According to r2SCAN, La5N4F in No. 71 has a crystallographic density D_x of 6.94 g/cm^3, an E_hull (compound itself excluded from the hull) of 30 meV atom⁻¹, an atomisation energy per atom of 5.82 eV atom⁻¹ and a density of states at the Fermi level of 0.25 per eV per atom.
At the r2SCAN level, TiSrO3 in No. 194 shows a crystallographic density D_x of 4.94 g/cm^3, an E_hull (compound itself excluded from the hull) of 46 meV atom⁻¹ and an atomisation energy per atom of 6.40 eV atom⁻¹. Experiment gives TiSrO3 (cubic, Pm-3m) a density of 5.15 g/cm³.
According to r2SCAN, Sc3BiO6 in No. 148 has a crystallographic density D_x of 5.52 g/cm^3, an E_hull (compound itself excluded from the hull) of 182 meV atom⁻¹ and an atomisation energy per atom of 6.17 eV atom⁻¹.
At the r2SCAN level, double perovskite MnNiBi2O6 in No. 14 shows a crystallographic density D_x of 9.06 g/cm^3 and an atomisation energy per atom of 4.44 eV atom⁻¹.